According to HSE06 ΔSCF on r²SCAN+rVV10 geometries, an F atom (bonded to Si of the surface; one of 2 alike) of reacted F2 (split into 2 × F (on Si)) on bare β-Si3N4(0001) (coverage 0.67 per nm²) (remark: not checked against measurements; the surface is metastable, as it has a lower form; other products may be lower) has a F 1s binding energy shift relative to F bonded to F in gas-phase F$_2$ of -5.48 eV.

According to HSE06 ΔSCF on r²SCAN+rVV10 geometries, an F atom (bonded to C, and to Mg of the surface) of intact adsorbed hexafluoroacetylacetone (enol) on bare, unpassivated (100) MgO (adsorbed at an areal density of 0.71/nm²) (remark: not checked against measurements; at best metastable, as a reacted form is lower; a bond of the surface opens) has a F 1s binding energy shift relative to F bonded to C in gas-phase hexafluoroacetylacetone (1.32 Å from its heavy neighbor) of -1.65 eV.

According to r²SCAN ΔSCF on r²SCAN+rVV10 geometries, an F atom (bonded to Cl; accepting an H bond from O; one of 3 alike) of intact adsorbed ClF3 on Si$_{0.5}$Ge$_{0.5}$(100) passivated with OH on the Si end and H on the Ge end of every dimer, switching sides from one dimer to the next in the row (adsorbed at an areal density of 0.82/nm²) (remark: not checked against measurements; one random arrangement of the alloy; at best metastable, as a reacted form is lower; less sure, as electrons probably drifted into a level that the hole pulls down) has an E$_B$(F 1s) minus mean E$_B$ of the 3 F bonded to Cl in gaseous ClF$_3$ of -4.92 eV and a final-state component of the F 1s core-level shift (CLS) vs. F bonded to Cl in gas-phase ClF$_3$, mean of 3 such atoms of -2.76 eV.

At the r²SCAN ΔSCF level, F at the O position complexed with F at the O position in wurtzite BeO (charge 0, atom: F with 3 Be at 1.53 to 1.85 Å, part of the defect) (remark: such values missed their lab check, which had only other elements) shows a F 1s core-level shift with respect to F_O in the +1 charge state of -2.40 eV, an initial-state term of ΔE$_B$(F 1s) (reference: F on the O site, defect charge +1) of -2.51 eV and a final-state screening term in ΔE$_B$(F 1s) relative to F_O(q = +1) of 0.11 eV.